Simulation summary

## HfRu<sub>4</sub>VN<sub>6</sub> in P3m1
N12 results
density of electronic states g(E) within roughly 0.4 eV on either side of the Fermi level: 0.537 states/eV per atom

## Rh<sub>2</sub>Al<sub>3</sub> in I4/mmm
DFT-LDA results
density of electronic states g(E) within roughly 0.4 eV on either side of the Fermi level: 0.470 states/eV per atom

## Ir<sub>2</sub>SiGe<sub>3</sub> in Pm
r2SCAN meta-GGA results
density of electronic states g(E) within roughly 0.4 eV on either side of the Fermi level: 0.363 states/eV per atom
highest Γ-point phonon frequency of the simulation cell: 413.0 1/cm
excess enthalpy over a mechanical mixture of Pnnm IrGe<sub>2</sub> and Pnnm IrSi<sub>2</sub>: -4.100 meV atom⁻¹

## Sr6Mg3ZnCu2 in Cmmm
r2SCAN meta-GGA results
density of electronic states g(E) within roughly 0.4 eV on either side of the Fermi level: 0.804 states/eV per atom
highest Γ-point phonon frequency of the simulation cell: 168.4 1/cm
excess enthalpy over a mechanical mixture of P4/mmm Sr<sub>2</sub>MgZn and P4/mmm Sr<sub>2</sub>MgCu: 4.341 meV atom⁻¹

## HfScRh<sub>2</sub>Cu<sub>2</sub>Si<sub>4</sub> in C222
DFT (PBEsol) results
density of electronic states g(E) within roughly 0.4 eV on either side of the Fermi level: 0.527 states/eV per atom
shear modulus (VRH average): 62.09 GPa
Hill-averaged Young's modulus: 166.0 GPa
highest Γ-point phonon frequency of the simulation cell: 519.7 1/cm
excess enthalpy over a mechanical mixture of I-4m2 ScRhCuSi<sub>2</sub> and I-4m2 HfRhCuSi<sub>2</sub>: 2.587 meV atom⁻¹
Poisson's ratio from the Hill-averaged bulk and shear moduli: 0.337

## AgHgSc2Au4Si4 in Imm2
DFT-LDA results
density of electronic states g(E) within roughly 0.4 eV on either side of the Fermi level: 0.351 states/eV per atom

## SrIr<sub>2</sub>Ge<sub>2</sub> in Fmmm
MS-PBEl results
density of electronic states g(E) within roughly 0.4 eV on either side of the Fermi level: 0.266 states/eV per atom

## PdPtZn10 in C2/m
HSE06 hybrid DFT results
density of electronic states g(E) within roughly 0.4 eV on either side of the Fermi level: 0.210 states/eV per atom

## indium antimonide-IV in Cmcm, +2.4% strain along the [001] axis, no transverse cell relaxation
r2SCAN-L results
density of electronic states g(E) within roughly 0.4 eV on either side of the Fermi level: 0.414 states/eV per atom
axial stress under uniaxial loading (tensile positive): 0.733 GPa

## Ba<sub>2</sub>Br<sub>5</sub> in Ibam
SOGGA results
density of electronic states g(E) within roughly 0.4 eV on either side of the Fermi level: 0.175 states/eV per atom

## La<sub>8</sub>AgAuAl<sub>2</sub> in I4/mmm, +3% [100]/[001] shear strain
DFT (PBEsol) results
density of electronic states g(E) within roughly 0.4 eV on either side of the Fermi level: 1.012 states/eV per atom
E(ε) − E(0): 2.097 meV atom⁻¹
shear stress τ: 0.779 GPa

## ZrTi<sub>2</sub>CuCd<sub>2</sub> in I4/mmm, with the lattice vectors of ZrTi<sub>2</sub>CuIn<sub>2</sub>
r2SCAN+D3(BJ)-ATM results
density of electronic states g(E) within roughly 0.4 eV on either side of the Fermi level: 0.759 states/eV per atom
spin polarization near E<sub>F</sub>: 13.19 %
max. atomic spin moment m<sub>s</sub>: 1.130 Bohr magnetons

## NbW4MoC6 in P-6m2
AM05 results
density of electronic states g(E) within roughly 0.4 eV on either side of the Fermi level: 0.271 states/eV per atom

## Sc<sub>4</sub>ZrTi<sub>3</sub>In<sub>4</sub> in C2/m
HISS results
remark: doubtful: the cell isn't fully relaxed
density of electronic states g(E) within roughly 0.4 eV on either side of the Fermi level: 0.285 states/eV per atom
spin polarization near E<sub>F</sub>: 16.02 %
max. atomic spin moment m<sub>s</sub>: 1.948 Bohr magnetons
excess enthalpy over a mechanical mixture of P63/mmc ScZrIn and P63/mmc ScTiIn: -6.299 meV atom⁻¹

## VRuIr2O8 in Immm
PBEsol+U results
remark: doubtful: the run may have ended in a false, metastable or unconverged electronic or spin state
density of electronic states g(E) within roughly 0.4 eV on either side of the Fermi level: 0.509 states/eV per atom
spin polarization near E<sub>F</sub>: 14.67 %
max. atomic spin moment m<sub>s</sub>: 0.065 Bohr magnetons

## NaSe in P63/mmc, on the lattice of NaS
HSE06 hybrid DFT results
density of electronic states g(E) within roughly 0.4 eV on either side of the Fermi level: 0.269 states/eV per atom